Simulation summary

PW6B95-D3(BJ)//ωB97X-D3(BJ) gives the gas-phase ligand exchange InF3 + Ga(CH3)3 → In(CH3)F2 + Ga(CH3)2F (remark: not checked against measurements) a H(products) − H(reactants) at 298 K of -102.2 kJ mol⁻¹.
DFT (r2SCAN) gives one impact of a neutral 25 eV Ar atom on bare (100)-oriented TiN surface (incident along the normal, aimed at a point 0.1 Å from the highest Ti atom, on a line that passes 0.10 Å from Ti 0.2 Å below the top and 0.10 Å from N 2.2 Å below the top, slab at 0 K, at the moment of the greatest force on the projectile) (remark: not checked against measurements; one trajectory, not a mean) an E_pot − E_pot(slab at rest, projectile at ∞) of 15.79 eV.
DD-r2SCAN predicts that a Sc–C defect pair (Sc_Al–C_N) in wurtzite AlN (lowest-energy structure taken separately for each charge) (remark: the pair may not be bound; not checked against measurements) has a (0/-1) defect level above the top of the valence band of 2.76 eV, a ∂(ε(0/-1) − E_VBM)/∂P of 5 meV/GPa and a pressure coefficient of the (0/-1) transition level relative to the conduction band, as depth below the CBM of 39 meV/GPa.
r2SCAN+rVV10//rev-vdW-DF2 predicts that the reaction cyclo[CCCH2CHCHCHCHCH2]* → cyclo[CCCH2CHCHCHCHCH]* + H* on Al/Cu-terminated θ-CuAl2(101) (remark: the same calculation in rev-vdW-DF2 missed its lab check) has an activation energy from the adsorbed reactant of 1.12 eV.
DD-PBE0 on HSE06 geometries gives Br on O's site in monoclinic HfO2 in P21/c (charge 0, spin 1/2, on the O site with 3 Hf at a mean 2.08 Å, about C1 symmetry, nucleus: Hf with 6 O at 2.08 to 2.24 Å and 1 Br at 2.49 Å, with the most spin) a site spin magnetisation (Voronoi-cell integration) of 0.354 electrons.
rev-vdW-DF2 gives an ordered monolayer of the sulfonic acid C8H18O3S (R-SO3H → RSO3* + H*, R = octyl, H* on a surface anion) on clean rutile SnO2 (110) surface (remark: not checked against measurements; sensitive to the slab's thickness; a small difference, which magnifies errors; at one density or more, not every molecule is bonded to the surface) a reaction energy ΔEr per molecule inserted into the monolayer (from 3.11 to 4.66 molecules/nm², negative if downhill) of -1.7 eV.
harmonic transition-state theory on r2SCAN+rVV10//rev-vdW-DF2 gives the surface reaction NiCl2(ads) → NiCl(ads) + Cl(ads) on Al/Ni-terminated NiAl(110) initially covered with CH3 at 7.5 per nm² (0.94 nm² of surface per periodic cell) (remark: the same calculation in rev-vdW-DF2 missed its lab check on clean surfaces' barriers; the layer rearranges into a lower form than its reference; an adsorbed state may be short-lived; the layer has a lower arrangement that the search missed; the saddle has no imaginary mode on a rigid slab; the layer rearranges into a higher form than its reference, and a lower one may exist; the barrier may be too low, as DFT didn't follow the whole path) a 300 °C reverse rate constant per site at unit coverages, log10(k/s⁻¹) of -2.0.
ωB97X-D3(BJ) predicts that gas-phase ligand exchange between NbH3Cl2 and AlH3 to form NbH4Cl and AlH2Cl has a new Nb–H bond length in the first product of 1.78 Å, a Mayer bond order (MBO) of the newly formed Nb–H bond in the first product of 0.96, a first product's Hirshfeld charge on niobium of 0.66 e, a length of the new aluminum–chlorine bond in the second reaction product of 2.10 Å, a Mayer bond order of the new Al-Cl bond in the second product of 1.18 and a partial atomic charge of aluminum in the second product (Hirshfeld method) of 0.52 e.
r2SCAN with a full core hole gives an O atom (of a hydroxyl; neighbours Zn at 2.05 Å (which has 5 O), In at 2.26 Å (6 O), In at 2.27 Å (6 O); H at 0.968 Å; 0.97 Å from the defect) at interstitial H (charge +1; as a hydroxyl; nearest metals Zn at 2.5 Å, In at 2.7 Å, In at 2.8 Å, In at 2.8 Å and In at 3.4 Å) in amorphous In-Ga-Zn oxide (In:Ga:Zn = 10:1:1) (remark: such values missed their lab check; a learned potential made the glass) an O K-edge XAS onset shift vs. the same atom in the defect-free structure of 1.95 eV and a defect-induced shift of the same atom's O K-edge absorption centroid of 0.97 eV.
DFT (r2SCAN) gives GaAlAs2 (space group P-4m2) with 12.5% of the Ga atoms replaced by Cd (1.4×10²¹ cm⁻³) (ordered alloy, periodically repeated neutral dopants, lattice constants fixed at the undoped r2SCAN values, no SOC) (remark: not checked against measurements) an EV − EF of 0.244 eV and an energy difference between the conduction band edge and the Fermi level (Ec − EF) of 1.720 eV.
r2SCAN with HSE06 band edges gives Y on the Si site in Si2CN4 in Aea2 (at chemical potentials of -5.13 eV (Y) and -2.98 eV (Si) with respect to the elemental reference phases) (remark: the host itself is unstable; the chemical potentials are unsure; not converged with the cell's size; not checked against measurements) an E_form at the VBM (q = +2) of 2.95 eV, an E_form at the VBM (q = -1) of 5.08 eV and a defect formation energy at mid-gap of 2.20 eV.
PBE0-D3(BJ)//ωB97X-D3(BJ) gives the gas-phase abstraction Co(EtCp)2 + CH3 → Co(cyclo[C(CHCH3)CHCHCHCH])(EtCp) + CH4 (remark: the same calculation in ωB97M-V missed its lab check on activation energies) an activation enthalpy at 298 K relative to the separated reactants on the triplet surface of 13.9 kJ mol⁻¹.
r2SCAN+rVV10 gives a gain peak (mostly the rock of CH3 bonded to O) in the infrared difference spectrum (after less before, reacting groups only, field normal to the surface, 20 cm-1 line width) of the step O-H* + Hf(MeCp)2Me(OMe) → O-Hf(MeCp)Me(OMe)* + MeCpH on OH-terminated α-cristobalite SiO2(101) with 4.9 single Si-OH groups per nm² (cell covering 1.6 square nanometres) (remark: not checked against measurements; the product may have lower forms) an IR band strength gained per cell, quoted for a single line with the same peak height of 3.6 km/mol.
DFT (r2SCAN) gives a Mg–C defect pair (Mg_B–C_B) in h-BN (at the measured lattice, charge 0, C1 symmetry, atom: the defect's C, with 3 N as neighbours) a largest eigenvalue of the on-site force-constant matrix (all other atoms held fixed) of 73.4 eV/Å², an intermediate principal value of the onsite force-constant tensor Φii (all other atoms clamped) of 54.8 eV/Å² and an on-site IFC (softest axis, other atoms fixed) of 21.3 eV/Å².
PW6B95-D3(BJ)//ωB97X-D3(BJ) gives the reactant complex of the gas-phase protolysis Sn(CH3)F3 + HF → SnF4 + CH4 (singlet) (remark: not checked against measurements) an enthalpy relative to the separated reactants at 298 K of -27.6 kJ mol⁻¹.
ωB97M-V/C-PCM//B3LYP-D4 gives the aqueous oxidation of the Si-Si bond of SiF3-SiF3 (a cluster model of silicon) by H2O2 (3 further explicit waters, etchant at 1 mol/L, multistep oxidation) (remark: this method missed its lab check) a Δ‡G at 25 °C (greatest increase from the reactants or any preceding local minimum) of 31.8 kJ mol⁻¹ and a lg(k/s⁻¹) per bond from Eyring theory at 25 °C and c(etchant) = 1 mol/L of 7.2.
DD-PBE0 on HSE06 geometries predicts that vanadium on the Si site in 3C-SiC in F-43m (3C polytype, charge -1, spin 1, about Td symmetry, nucleus: V with 4 C at 2.02 Å, part of the defect and with the most spin) has a site spin magnetisation (Voronoi-cell integration) of 1.828 electrons.
PBEsol ΔSCF on r2SCAN geometries gives a Mg–Al defect pair (Mg_Ti–Al_Ti) in tetragonal TiSrO3 in I4/mcm (charge -1, atom: Al with 6 O at 1.80 to 1.95 Å, part of the defect) (remark: such values missed their lab check, which had only other elements) an Al 2p BE shift referenced to the aluminum-on-titanium defect with charge -1 of -0.03 eV.
r2SCAN+rVV10 predicts that a short-circuited VN(001)/wurtzite Al0.67Sc0.33N(0001)/VN(001) capacitor (8 cation planes in the film, cation-ordered with zigzag chains of the minority species, lattice mismatch taken up by straining the rock-salt VN, sharp-interface monodomain model) (remark: not checked against measurements) has a Pz(film center)/Pz(bulk) of 94 %.
DFT (r2SCAN) predicts that an O atom (bonded to 4 In; 3.12 Å from the defect) at an O vacancy (charge +2; the missing O was bonded to 4 In; nearest metals In at 2.3 Å, In at 2.4 Å, In at 2.5 Å, In at 2.8 Å and In at 3.0 Å) in amorphous In-Ga oxide (In:Ga = 2:1) (remark: such values missed their lab check; a learned potential made the glass) has a nuclear quadrupole coupling constant C_Q of ¹⁷O of 3.99 MHz and an asymmetry parameter of the nuclear quadrupole interaction of 0.43.
DFT (r2SCAN) gives a Si–Ge defect pair (Si_N–Ge_Si) in beta-Si3N4 in P6_3/m (charge +2, Cs symmetry, local vibrational mode: the 3rd highest of 3, mostly of atoms other than the defect's Si, in a phonon gap) (remark: its lab check passed, but had no case like this; may lie within the host's longitudinal optical band) a harmonic vibrational frequency of 760 cm-1 and a harmonic wavenumber for ²⁸Si → ³⁰Si isotopic substitution at the Si atom of the defect of 760 cm-1.
DFT (r2SCAN) gives Be grain-boundary diffusion in fcc Rh along the Σ5 (310)[001] symmetric tilt boundary (remark: this method missed its lab check) an activation energy Q for diffusion parallel to [001], incl. any defect formation of 1.50 eV, an activation energy Q for diffusion parallel to [1-30], incl. any defect formation of 1.56 eV, an activation energy in the easiest direction minus the bulk value of -1.50 eV and a Qgb − Qv + E_seg (minimum over directions, E_seg < 0 for segregation) of -2.41 eV.
PBE0-D3(BJ)//ωB97X-D3(BJ) gives the gas-phase insertion Ti(N(CH3)2)2Cl2 + SiF2 → Ti(N(CH3)2)2(SiClF2)Cl (remark: the same calculation in ωB97M-V missed its lab check on transition metals' reaction enthalpies) a H(products) − H(reactants) at 298 K of -90.4 kJ mol⁻¹.
hybrid DFT (HSE06) predicts that F on the As site in ordered AlSb0.125As0.875 in F-43m (ordered alloy, 24g site, CN = 4 (Al), mean bond 2.47 Å) has a highest stable charge q of 2 e and a minimum stable charge q_min of 0.00 e.
r2SCAN+rVV10 predicts that Zn_6 cluster on the clean MgO(100) surface (most favorable adsorption geometry found, cluster unreacted with the surface) (remark: this method missed its lab check; a larger cell may hold a lower, longer shape; the flat form isn't level) has an energy gain per atom on clustering of isolated adatoms (positive if clustering is favorable) of 0.35 eV, an energy required to detach a single atom from the cluster onto the bare surface as an isolated adatom of 0.50 eV, a formation energy per atom with respect to bulk metal of 1.04 eV, an average binding energy per atom of the supported cluster, free-atom reference (positive = bound) of 0.65 eV, an energy required to break up into separate 4- and 2-atom clusters on the surface of 0.74 eV and an energy required to break up into separate 3- and 3-atom clusters on the surface of 0.97 eV.
rev-vdW-DF2 gives the reaction Ni(CH2CHCH2)(Cp)* → Ni(CH2CCH2)(Cp)* + H* on Ni-terminated δ-Ni2Si(100) (axes b < a < c) precovered with 7.6 H per nm² (1.05 nm² of surface per periodic cell) (remark: this method missed its lab check on clean surfaces' barriers; the layer rearranges into a higher form than its reference, and a lower one may exist; an adsorbate's ring lies on the surface, and has nearly left its metal; the surface itself rearranges; only an estimate, as no saddle converged) an activation energy from the adsorbed reactant of 0.97 eV.
rev-vdW-DF2 predicts that the reaction Ni(acac)2* + H* → Ni(acac)* + Hacac* on Ni/Si-terminated NiSi(010) (axes b < a < c) (Hacac: acetylacetone (enol), acac: acetylacetonate) (remark: this method puts whole depositions too far uphill) has a ΔE_rxn (species adsorbed separately) of -0.47 eV.
hybrid DFT (HSE06) gives Cl on the P site in zinc-blende GaP (total magnetic moment 1 μB for q = +1 and 0 μB for q = 0) (remark: one charge is never the lowest (negative U); such values missed their lab check) a lattice relaxation energy in charge state +1, starting from the relaxed structure of charge state 0 of 1.38 eV and a lattice relaxation energy in charge state 0, starting from the relaxed structure of charge state +1 of 0.56 eV.
transition-state theory on PBEsol with r2SCAN+rVV10's prefactor gives an individual titanium atom adsorbed on the (110) surface of copper under an equibiaxial compressive strain of 1.5% (remark: not checked against measurements; the prefactor is assumed, and may be tenfold off) a surface exchange rate per path for the adatom at 25 °C of 1.5e+10 s⁻¹ and a surface exchange rate per path for the adatom at 100 °C of 4.2e+10 s⁻¹.
DFT (r2SCAN) gives the (101) surface of PdSi in Pnma (MnP-type structure, axes b < a < c, 16.5 Å slab, relaxed in the 1×1 cell, cut between atomic planes 0.85 Å apart, with Si outermost on both sides, for the outermost Si atom) an atomic displacement along the outward surface normal from the bulk-truncated position of -0.36 Å, an in-plane displacement from the bulk position of 1.83 Å, a net Bader charge of 0.45 e and a minimum Si-Pd distance of 2.451 Å.
transition-state theory on r2SCAN+rVV10 gives the reaction S-S + NH3 → S-NH2 + H-S of one molecule with one S-S bond in a-GeS2 (at one typical 2.06 Å bond, attacked S bonded to 1 S and 1 Ge, leaving S bonded to 1 S and 1 Ge at 94° to the bond) (remark: not checked against measurements; a learned potential made the glass; other bonds change too; may be several orders of magnitude too high; the highest of 2 saddles; includes a lasting rearrangement of the glass; no tunnelling or back reaction) a common logarithm of the rate per bond in s⁻¹ at sorption equilibrium with 1 bar of gas at 25 °C of -27.0.
CCSD(T)//ωB97X-D3(BJ) predicts that the gas-phase DEA channel TiCl4(OH2) + e⁻ → TiCl4⁻ + H2O (remark: not checked against measurements; some of this molecule's thresholds have a large triples correction) has a thermodynamic threshold (T = 0 K) of -2.42 eV.